- ordered Cd₀.₂₅Zn₀.₅Hg₀.₂₅Se₀.₇₅Te₀.₂₅ (Cm, no. 8), ordered, space group Cm, 67% unlike pairs: PET-OMat-S (machine-learned potential) volume 28 Å³/atom